Simulation summary

Q: What does DFT (r2SCAN) give for orthorhombic Tl2CrFI3 [#71]?
A: The total magnetic moment per atom is 0.57 Bohr magnetons per atom.

Task: estimate the DFT (r2SCAN) result for a neutral platinum vacancy defect (site 1 of 3) in orthorhombic Pt5AgZn6 [#65] (pure-element reservoirs, 36-atom supercell).
Answer: energy of formation 1.77 eV

Task: estimate the DFT (r2SCAN) result for monoclinic Zr5TaRu8Ga2 [#10].
Answer: avg. distance from Ga to its 14 NNs 2.926 angstrom

Task: estimate the HISS result for tetragonal MoNi2Si2(100) surface [#127] (16.8-Å-thick slab).
Answer: DOS within ~0.2 eV of EF 0.251 states/eV per atom

Task: estimate the DFT (r2SCAN) result for iron at the silver position in γ-CuTi-type TiAg (1 out of 16).
Answer: DOS within ~0.4 eV of EF 0.523 states/eV per atom, electron spin polarization in an energy window around EF -9.30 %, total spin moment ms of the cell 2.214 Bohr magnetons and maximum local spin moment 2.943 Bohr magnetons

Task: estimate the DFT (PBEsol) result for orthorhombic Nb3TaC3 [#63].
Answer: V/N 12.3 A^3/atom

Q: What does CHGNet 0.3.0 (machine-learned potential) give for the (010) surface of Ca2PtAu [Amm2] (7.8 Å film)?
A: The surface energy per unit area is 0.61 J/m2.

Q: What does DFT (r2SCAN) give for a (100)-oriented slab of Sc3SiSe (thickness: approx. 15 Å, indexing: ordered cell, substitution: Fe for outermost Sc)?
A: The total magnetic moment per atom is 0.03 Bohr magnetons per atom.

Q: What does r²SCAN+rVV10 give for rhombohedral Ni3AuSb8 [#148]?
A: The DOS within ~0.4 eV of EF is 0.336 states/eV per atom.

Q: What does SevenNet-l3i5 (machine-learned potential) give for orthorhombic TiRe3Pd10Cu2 [#47]?
A: The bulk modulus B0 is 189 GPa.

Q: What does DFT-LDA give for monoclinic Cu2Ni3Pd2 [#8]?
A: The total magnetic moment per atom is 0.26 Bohr magnetons per atom.

Task: estimate the r²SCAN+SOC result for Pd8AuZn2 [C2/m].
Answer: calculated band gap 0.00 eV

Task: estimate the DFT (PBEsol) result for orthorhombic Nb6Ag3Hg [#38].
Answer: calculated band gap 0.00 eV

Q: What does DFT (PBEsol) give for indium at the magnesium position in tetragonal Ca2MgZn4Ge3 [#115] (1 out of 4)?
A: The DOS within ~0.4 eV of EF is 0.211 states/eV per atom.

Q: What does WC give for Nb substituting for In in wolframite InTaO4 [P2/c] (1 in 4)?
A: The total spin moment ms of the cell is 2.002 Bohr magnetons and the maximum local spin moment is 1.206 Bohr magnetons.

Q: What does HSEsol+SOC give for tetragonal RuPt2Ni2Al5(110) surface [#99] (4.2-Å-thick slab)?
A: The calculated band gap is 0.00 eV.